Simulation summary

[DFT (r2SCAN)] Ta2N (space group P-3m1), free-standing 0.44 nm thick (10-10) film, 5 atomic layers, both faces Ta-terminated and cut 0.89 Å above the next Ta layer (remark: this method missed its lab check on elements' work functions): Φ = 4.57 eV
[RPBE//r²SCAN+rVV10] initially bare Ag(100), after adsorbing 6.0 F per nm², 1.33 nm² cell (remark: r2SCAN+rVV10 missed its lab check on level shifts): electron work function = 5.71 eV, ΔWF vs. unmodified surface = 1.66 eV